DFT (PBEsol) run on Nb (Im-3m), (110) surface, 9.3 Å film finished: density of states within about 0.2 eV of the Fermi level = 1.284 states/eV per atom